Computed values

Within optB86b-vdW on r2SCAN geometries, K dissolved in dinickel silicide [Pnma, orthorhombic] (rich limits set by the pure elements or spontaneous vacancies, ignoring other compounds) (remark: the same calculation in r2SCAN missed its lab check; this route is in doubt) is found to have a Q (V_Ni mechanism, equilibrium, Ni-rich, from the most stable site) of 4.01 eV and an equilibrium E$_a$ for Ni-vacancy-assisted diffusion from the ground-state site, Si-rich of 1.37 eV.

Within PBEsol on r2SCAN geometries, Co dissolved in Al$_3$Ni$_2$ [P$\bar{3}$m1, trigonal] (rich limits set by the pure elements or spontaneous vacancies, ignoring other compounds) (remark: the same calculation in r2SCAN missed its lab check) is found to have a Q (V_Ni mechanism, equilibrium, Ni-rich, from the most stable site) of 4.80 eV and an equilibrium E$_a$ for Ni-vacancy-assisted diffusion from the ground-state site, Al-rich of 3.25 eV.